| formula | symmetry | system | theory | remark | result |
|---|---|---|---|---|---|
| NiCoFe2 | P4/mmm, tetragonal | +1% biaxial strain in the (001) plane, other dimensions held | PBEsol | - | density of states within about 0.2 eV of the Fermi level 1.099 states/eV per atom; mean Fermi velocity 2.918 10⁵ m/s; spin polarisation near the Fermi level -7.30 %; largest spin moment on one atom 2.353 μB |
| silicon carbide | P-6m2, hexagonal | - | PBEsol | - | density of states within about 0.2 eV of the Fermi level 0.291 states/eV per atom; mean Fermi velocity 10.81 10⁵ m/s; energy relative to the R3m structure 1239 meV/atom |
| Nb6BC3 | Amm2 | - | r2SCAN+SOC | - | density of states within about 0.2 eV of the Fermi level 0.397 states/eV per atom |
| ordered Zr0.5Ti0.5Si | Pmn21, orthorhombic | - | r²SCAN | - | density of states within about 0.2 eV of the Fermi level 0.272 states/eV per atom |
| Ga2NP | P-6m2, hexagonal | - | PBEsol | doubtful | density of states within about 0.2 eV of the Fermi level 0.083 states/eV per atom |
| TaWC | P3m1 | - | r²SCAN | - | density of states within about 0.2 eV of the Fermi level 0.319 states/eV per atom; mean Fermi velocity 6.947 10⁵ m/s |
| Co3Pt3Nb2 | P-4m2, tetragonal | - | LDA | - | density of states within about 0.2 eV of the Fermi level 0.624 states/eV per atom; spin polarisation near the Fermi level -25.67 %; largest spin moment on one atom 0.336 μB |
| AuCuBr2 | R-3m, rhombohedral | - | r²SCAN | - | density of states within about 0.2 eV of the Fermi level 0.245 states/eV per atom; mean Fermi velocity 2.514 10⁵ m/s |
| MnV | Pm-3m, cubic | +1.8% shear strain between [001] and [110] | PBEsol | doubtful | density of states within about 0.2 eV of the Fermi level 0.358 states/eV per atom |
| SnTaSi | P3212, trigonal | on the lattice of TaGeSi | PBEsol | - | density of states within about 0.2 eV of the Fermi level 0.374 states/eV per atom |
| LiIrIn2 | Fm-3m | - | PBE | - | density of states within about 0.2 eV of the Fermi level 0.378 states/eV per atom; mean Fermi velocity 8.785 10⁵ m/s; shear modulus (Hill average) 39.28 GPa; Young's modulus (Hill average) 104.7 GPa; elastic constant C11 126.5 GPa; elastic constant C12 92.60 GPa |
| VSi | Cmmm, orthorhombic | on the lattice of TiSi | PBE | - | density of states within about 0.2 eV of the Fermi level 1.006 states/eV per atom |
| NbTaCSi | R3m, rhombohedral | - | rSCAN | - | density of states within about 0.2 eV of the Fermi level 0.649 states/eV per atom; mean Fermi velocity 5.175 10⁵ m/s |
| TiNbRu4 | F-43m | - | LDA | - | density of states within about 0.2 eV of the Fermi level 1.136 states/eV per atom |
| CuTiN2 | P63/mmc | - | WC | - | density of states within about 0.2 eV of the Fermi level 0.720 states/eV per atom |
| ordered Si0.5Ge0.25Sn0.25 | P-6m2, hexagonal | +2.4% biaxial strain in the (0001) plane, other dimensions held | LDA | - | density of states within about 0.2 eV of the Fermi level 0.134 states/eV per atom; energy relative to the unstrained cell 14.37 meV/atom; mean in-plane stress, positive in tension 3.843 GPa |
| In2Al2NAs2Sb | Pmm2, orthorhombic | - | PBE+D4 | - | density of states within about 0.2 eV of the Fermi level 0.084 states/eV per atom |
| CrWP2I2 | P-6m2, hexagonal | on the lattice of WMoP2I2 | PBE | doubtful | density of states within about 0.2 eV of the Fermi level 0.729 states/eV per atom |
| CuGaO2 | R3m | +2.25% uniaxial strain along [11-20] | PBEsol+D3 | - | density of states within about 0.2 eV of the Fermi level 0.339 states/eV per atom |
| RhCo2 | C2/m | -3% uniaxial strain along [010] | rSCAN | - | density of states within about 0.2 eV of the Fermi level 0.944 states/eV per atom; spin polarisation near the Fermi level -58.89 %; largest spin moment on one atom 1.960 μB |
| CrZrSb2 | P-3m1, trigonal | - | PBE | not the ground state | density of states within about 0.2 eV of the Fermi level 0.621 states/eV per atom; mean Fermi velocity 3.593 10⁵ m/s; spin polarisation near the Fermi level 25.57 %; largest spin moment on one atom 2.779 μB |
| PdCd7 | Pmm2 | - | PBEsol | - | density of states within about 0.2 eV of the Fermi level 0.256 states/eV per atom |
| MoW2 | Fmmm, orthorhombic | -0.75% uniaxial strain along [010] | SCAN | - | density of states within about 0.2 eV of the Fermi level 0.451 states/eV per atom; mean Fermi velocity 8.205 10⁵ m/s |
| B11 AgZr | P4/nmm, tetragonal | - | r²SCAN | - | density of states within about 0.2 eV of the Fermi level 0.540 states/eV per atom; mean Fermi velocity 5.038 10⁵ m/s |
| Sb2Se2Te | R3m, rhombohedral | on the lattice of Ga2Se2Te | r2SCAN+rVV10 | - | density of states within about 0.2 eV of the Fermi level 0.184 states/eV per atom |
| Co3Fe | Pmmm, orthorhombic | +2% uniaxial strain along [010] | PBE | - | density of states within about 0.2 eV of the Fermi level 0.953 states/eV per atom; mean Fermi velocity 3.184 10⁵ m/s; spin polarisation near the Fermi level -56.98 %; largest spin moment on one atom 2.494 μB |
| CoIrGeSi | P21, monoclinic | +2% uniaxial strain along [001], other dimensions held | LDA | doubtful: the average over energy may be far from the value at the Fermi level itself, and can even change the other way | density of states within about 0.2 eV of the Fermi level 0.377 states/eV per atom |
| rocksalt cerium monosulfide | - | on the lattice of LaS | r²SCAN | doubtful | density of states within about 0.2 eV of the Fermi level 0.959 states/eV per atom; spin polarisation near the Fermi level 47.42 % |
| rocksalt niobium monocarbide | Fm-3m, cubic | - | PBE | - | density of states within about 0.2 eV of the Fermi level 0.370 states/eV per atom; mean Fermi velocity 8.027 10⁵ m/s |
| tantalum monocarbide | R-3m, rhombohedral | - | RPBE | - | density of states within about 0.2 eV of the Fermi level 0.404 states/eV per atom; mean Fermi velocity 2.862 10⁵ m/s |
| TaLuS2Se2 | - | freestanding sheet | WC | - | density of states within about 0.2 eV of the Fermi level 0.139 states/eV per atom |
| SnPbCTe | R3m, rhombohedral | +1% uniaxial strain along [11-20] | rev-vdW-DF2 | - | density of states within about 0.2 eV of the Fermi level 0.334 states/eV per atom; uniaxial stress, positive in tension 0.546 GPa |